FeCrV<sub>2</sub> (P4/mmm) was studied in r2SCAN meta-GGA, where its shortest V–Fe distance equals 2.54 Å and its shortest V–Cr distance equals 2.55 Å.